First-principles data

According to HSE06, CsHgTlCl6 (P312) (+2% uniaxial strain along [11-20]) has a lattice constant c of 7.731 Å, a density of 3.874 g/cm³, a mean distance to the nearest neighbour of 2.707 Å, a shortest distance from Hg to its first shell of neighbours of 2.642 Å, a longest distance from Hg to its first shell of neighbours of 2.764 Å and a mean transverse strain of -0.909 %.